HSEsol predicts that a neutral N vacancy in ScHf4N4 (I4/m) (36-atom cell) has an electronic density of states near the Fermi level (within about 0.4 eV) of 0.310 states/eV per atom.
PBEsol gives the point defect Cu_Zn in ZnYMgCa (No. 216) (substituted fraction x = 1/8) an electronic density of states near the Fermi level (within about 0.4 eV) of 0.746 states/eV per atom.